Computed values

Calculations on the O(i)-Ga(Si) complex in 4H-silicon carbide (4H polytype, charge 0, spin 1/2, on the quasi-cubic site of Si, about Cs symmetry, nucleus: C with 1 O at 1.35 Å and 2 Si at 1.81 Å, with the most spin) with PBEsol on HSE06 geometries yield a carbon-13 contact hyperfine coupling of 57.6 MHz, a ¹³C anisotropic hyperfine parameter b (A∥ = a + 2b) of 58.8 MHz and a Voronoi spin population of the atom of 0.588 electrons.

With r2SCAN on HSE06 geometries, we obtain for the Be(C)-B(C) complex in diamond (carbon) (charge 0, spin 1/2, about Cs symmetry, nucleus: C with 3 C at 1.49 to 1.54 Å and 1 Be at 1.60 Å, 2.76 Å from the atom with the most spin, mean of 2 alike) (remark: probably depends on the cell's size; in a test radical the isotropic part was over 25% off the all-electron value) a carbon-13 contact hyperfine coupling of 8.91 MHz and a ¹³C anisotropic hyperfine parameter b (A∥ = a + 2b) of 6.63 MHz.